DFT results

Task: estimate the a calculation of the electrons' pair interaction (RPA screening on LDA's bands) result for RbOs2O6 in Fd-3m.
Answer: Coulomb parameter μ 0.20